First-principles data

When 4H-SiC (P63mc) with Be on 2.78% of the C sites (1.3×10²¹ cm⁻³) (periodic array of neutral dopants, site beside 4 Si (quasi-cubic), at the undoped r2SCAN lattice, site symmetry 3m, no spin-orbit coupling) is calculated with LAK on r²SCAN geometries (remark: not checked against measurements; another form is close in energy, and other methods may prefer it; one dopant per cell can't show mixed charge states), the host-band free-carrier density normalised to the dopant density is 0.00. When the (C(O)–Sn(Hf)) defect complex in monoclinic hafnium dioxide (charge +1, spin 1/2, on the O site with 3 Hf at a mean 2.08 Å, about C1 symmetry, nucleus: Sn with 5 O at 2.06 to 2.19 Å and 1 C at 2.14 Å, part of the defect, 2.14 Å from the atom with the most spin) is calculated with DD-PBE0 on HSE06 geometries (remark: this charge is never the stable one; the isotropic part lacks core polarization), the ¹¹⁹Sn isotropic hyperfine parameter is 722 MHz and the anisotropic ¹¹⁹Sn hyperfine coupling constant b (A∥ = a + 2b) is 9.19 MHz. We ran DD-PBE0 on HSE06 geometries on B on Si's site next to interstitial H in HfSiO4 (space group I41/amd) (charge +1, spin 1/2, about C1 symmetry, nucleus: O with 1 Si at 1.63 Å and 2 Hf at 2.09 to 2.33 Å, 2.87 Å from the atom with the most spin) and found that its ¹⁷O Fermi contact term is -3.53 MHz, its axial component of the ¹⁷O hyperfine tensor, (A∥ − A_iso)/2 is -3.17 MHz and its atomic spin population (Voronoi partitioning) is 0.016 electrons. When an O atom (bonded to 3 Ga; 2.85 Å from the defect) at an O vacancy (charge +2; the missing O was bonded to 2 In and 2 Ga; nearest metals Ga at 2.1 Å, In at 2.3 Å, Ga at 2.4 Å, In at 2.7 Å and Ga at 3.3 Å) in a-In–Ga–Zn–O with cation ratio In:Ga:Zn = 2:3:1 is calculated with LAK on r²SCAN geometries (remark: such values missed their lab check; a learned potential made the glass), the ¹⁷O quadrupole coupling constant (C_Q) is 5.74 MHz.